When the ligand transfer F* + Ga(NMe2)3 → NMe2* + GaF(NMe2)2, which hands NMe2 to a top Zr atom (originally bonded to 6 F) on β-ZrF₄(1̄11) surface (1.80 nm² cell) is calculated with r2SCAN+rVV10, the nitrogen-zirconium distance in the transition-state geometry, for the bond that forms is 2.02 Å, the gallium-fluorine distance in the transition-state geometry, for the bond that forms is 1.89 Å, the gallium-nitrogen distance in the transition-state geometry, for the bond that breaks is 2.94 Å, the fluorine-zirconium distance in the transition-state geometry, for the bond that breaks is 2.16 Å and the lower bound on the magnitude of the transition-state imaginary frequency is 44 1/cm.